compound; space group; method; remark; ΔEf [eV per atom]; experiment
Ti4NiRh; P4/mmm; r2SCAN; -; -0.48; -
trigonal Ga₄In₂PSb₅; P3m1, no. 156; PET-MAD-S 1.6 (machine-learned potential); -; -0.19; -
tetragonal ClH₄InNa₂O₄; P4/nmm, no. 129; AM05; doubtful: it includes the strain energy of another functional's geometry; -1.40; -
monoclinic Co₅Nb₄Ni₃; Pm, no. 6; r2SCAN; -; -0.06; -
hexagonal La₂P₂Pt; P6₃/mmc, no. 194; HSE06; doubtful: it includes the strain energy of another functional's geometry; -1.68; -
Sr2PtAuZn12; I4/mmm; PBEsol; -; -0.20; -
trigonal Al₆AsP₂Sb₃; P3m1, no. 156; r2SCAN; -; -0.40; -
cubic In₄Ir; Im3̄m, no. 229; MS-B86bl; -; -0.01; -
rhombohedral Cr₂Te₃; R3̄, no. 148; HSE06; doubtful: it includes the strain energy of another functional's geometry; -0.49; -
monoclinic NbS₈Se₂Sn₄; C2/m, no. 12; rev-vdW-DF2; -; -0.57; -
Fe3Co3Pt2; Pmm2; SOGGA; doubtful: it includes the strain energy of another functional's geometry; -0.05; -
hexagonal Ir₂YZn₃; P6/mmm, no. 191; vdW-DF-cx; -; -0.44; -
orthorhombic In₃ScTi₂; Cmmm, no. 65; PBEsol; -; -0.29; -
tetragonal AgFePt₆; P4/mmm, no. 123; PBEsol; -; -0.10; -
tetragonal Br₆Cs₂MgPd; I4/mmm, no. 139; r2SCAN; -; -1.54; -
orthorhombic CuKS; Cmcm, no. 63; BLYP; doubtful: it includes the strain energy of another functional's geometry; -0.84; -
Mg3Y3RhCuZn; P-62c; MACE-MPA-0 (machine-learned potential); -; -0.40; -
rhombohedral Hf₂RhV₃; R3̄m, no. 166; r2SCAN+SOC; -; -0.38; -
tetragonal As₇In₈Sb; I4̄2m, no. 121; r2SCAN+rVV10; doubtful: it includes the strain energy of another functional's geometry; -0.33; -
hexagonal GeMnMo; P6̄2m, no. 189; WC; doubtful: it includes the strain energy of another functional's geometry; -0.08; -
D022-type AlNi₃; -; RPA@PBEsol; doubtful: it includes the strain energy of another functional's geometry; -0.37; AlNi3 (Pm-3m): formation enthalpy -150.8 kJ/mol, or -0.3907 eV/atom (298 K)
La2Zn5Al3; P-4m2; SOGGA; -; -0.35; -
orthorhombic Ag₄Ge₂MnNiS₈; Amm2, no. 38; PBEsol; -; -0.25; -
tetragonal ClCuIO₂Sr₂; I4mm, no. 107; LDA; doubtful: it includes the strain energy of another functional's geometry; -2.44; -
Fe2NiPt; P4/mmm; PBEsol; -; -0.15; -
cubic CrCu₃; Pm3̄m, no. 221; r2SCAN; not the ground state; 0.16; -
monoclinic F₈NiSn₂Sr; P2/m, no. 10; SOGGA; doubtful: it includes the strain energy of another functional's geometry; -2.39; -
trigonal HfTe₆TiV; P3m1, no. 156; LDA; doubtful: it includes the strain energy of another functional's geometry; -0.58; -
orthorhombic AuCuY₂; Pmc2₁, no. 26; PBEsol; -; -0.57; -
monoclinic Al₅Te₆; C2/m, no. 12; HSE06; -; -0.37; -
trigonal Si₂TaZr₃; P3̄m1, no. 164; PET-OMat-S (machine-learned potential); -; -0.49; -
hexagonal AlCu₃; P6₃/mmc, no. 194; LDA; doubtful: it includes the strain energy of another functional's geometry; -0.20; AlCu3 (phase not stated): formation enthalpy -16.8 kcal/mol, or -0.182 eV/atom (298 K)